r2SCAN gives Al8Au2PdZnY4 in Cm, monoclinic a density of 6.183 g/cm^3, a nearest-neighbor distance averaged over all atoms of 2.711 angstrom, a lattice constant a of 8.768 angstrom, a b of 13.59 angstrom, a cell parameter along the c axis of 5.580 angstrom and a β angle of the conventional unit cell of 113.2 deg.
PBEsol predicts that the (10-10) facet of Zn6Ti2Sc in P6/mmm, hexagonal (12.7 Å thick film) has a workfunction of 4.6 eV.
PBEsol predicts that Ir8Te9S3 in P1 has a volume of 21 Å^3/atom.
r2SCAN+SOC predicts that Re substituting for Mo in Ti3MoSi4 in Pmmm (1 in 4) (remark: doubtful: it includes the strain energy of another functional's geometry) has a substitution energy of 0.6 eV.
PET-OMat-S (machine-learned potential) gives Va_Br^{0} (4-fold site) in KBr3 in R-3m, rhombohedral (supercell of 32 atoms, under bromine-rich conditions) a formation energy of 1.4 eV.
r2SCAN+D3(BJ) predicts that As_Se (site 4 of 7) in Zr3Hf2Se7Te3 in P1, triclinic (sublattice concentration 1/14) has a lattice constant a of 3.812 angstrom, a b of 9.253 angstrom, a cell parameter along the c axis of 11.94 angstrom, a mean distance between the dopant and its 3 nearest neighbours of 2.635 angstrom and a lattice volume change on a per-atom basis of -1.178 %.
HSE06 gives Li_Zn (next to 4 S) in Zn2Mg2S3Se in R3m, rhombohedral (sublattice concentration 1/8) (remark: doubtful: it includes the strain energy of another functional's geometry) a substitution energy of 1.2 eV.
r2SCAN+D3(BJ) gives a two-dimensional crystal of MoWS2Te2 in Pm, monoclinic (1L) (remark: doubtful) a valence band maximum below the vacuum level of 5.9 eV.